Calculated properties

HSE06 hybrid DFT predicts that interstitial H near the interface of HfO2 on In-terminated InAs(001) (1.3 Å into the InAs from interface 1, the upper cation-terminated (001) face of InAs against HfO2, bonded to 1 O at charge +1, bonded to 1 O at charge -1) (remark: one site in one model; one charge is only metastable; the H stays a proton, with its electrons on the stack's own atoms; its depth differs with its charge; this method missed its lab check) has a +1/-1 trap level above the InAs valence band edge of 0.96 eV, an E<sub>c</sub> − E(+1/-1), InAs of -0.72 eV, a Fermi level above the amorphous HfO<sub>2</sub> VBM at which charge states +1 and -1 have equal formation energy of 3.44 eV, a CTL (+1/-1) depth below the a-HfO<sub>2</sub> CBM of 2.12 eV, a 0/-1 trap level above the InAs valence band edge of -0.60 eV and an E<sub>c</sub> − E(0/-1), InAs of 0.84 eV.
r2SCAN meta-GGA predicts that the oxygen vacancy near the interface between Al<sub>2</sub>O<sub>3</sub> and In-terminated InAs(001) (4.5 Å into the amorphous Al2O3 from interface 2, the lower cation-terminated (001) face of InAs against Al2O3, at a site bonded to 3 Al) (remark: one site in one model; one charge is only metastable; the same calculation in HSE06 missed its lab check) has a +1/0 trap level above the InAs valence band edge of 0.18 eV.